DFT results

According to TM, the Oᵢ[0] defect in BaSrGeO₄ in P2₁/m, #11 (28-atom cell, μi = μi(pure element)) (remark: doubtful: it includes the strain energy of another functional's geometry) has a defect formation energy of 0.55 eV.
According to GGA-PBEsol, the yttrium manganese germanide YMn₂Ge₂ in Fmmm, #69 has a density of states within about 0.4 eV of the Fermi level of 0.592 states/eV per atom, a spin polarisation near the Fermi level of -16.05 % and a largest spin moment on one atom of 1.999 μB. In experiments on YMn2Ge2 (phase not stated), the ordered moment is 1.8 μB (for Mn, 80 K, approximate, common to the compound series, neutron diffraction).
At the r²SCAN+SOC level, intermetallic Pd₆Au₅Al in Immm, #71 (remark: doubtful: it includes the strain energy of another functional's geometry) shows an energy of formation of -0.30 eV per atom.
At the HSE level, the (010) surface of TeSO₄ in Ima2, #46 (d_slab = 12.3 Å) shows a mean distance to the nearest neighbour of 1.626 Å, a distance between the film's outermost nuclei of 11.86 Å and a shortest distance between two atoms of 1.525 Å.
According to GGA-PBEsol, Ta2Au in P4/nmm has a computed band gap of 0.00 eV.
According to DFT-LDA, the (112̄0) surface of ordered PbS₀.₅Te₀.₅ in R3m, #160 (d_slab = 12.8 Å) has an electron affinity of 3.82 eV.
According to HISS, intermetallic Y₅LuRu₄Ni₂ in I4/mmm, #139 has a density of states within about 0.4 eV of the Fermi level of 0.356 states/eV per atom and an energy of mixing from Y3Ru2Ni and Lu3Ru2Ni in the P4/mmm structure of 1.007 meV/atom.
According to r²SCAN, the cobalt silicide Co₃Si₇ in Im3̄m, #229 has an energy of formation of -0.24 eV per atom.
At the GFN1-xTB (tight binding) level, the V_S[0] defect (site 5 of 10) in tantalum molybdenum sulfide TaMo₄S₁₀ in Cm, #8 (periodic cell with 30 atoms) shows a density of states within about 0.4 eV of the Fermi level of 0.404 states/eV per atom.
According to r²SCAN, the Mg_Au[0] defect in intermetallic MgAuCu₂ in P4/mmm, #123 (periodic cell with 32 atoms) has a density of states within about 0.4 eV of the Fermi level of 0.295 states/eV per atom.
According to r²SCAN+D4, the indium mercury selenide In₄HgSe₃ in Pmn2₁, #31 (remark: doubtful: it includes the strain energy of another functional's geometry) has an energy of formation of -0.39 eV per atom.
At the r²SCAN level, a (100) film of iron oxide Fe₂O₃ (~10 Å thick, outermost Fe replaced by Al) shows a net moment of 1.33 μB per atom.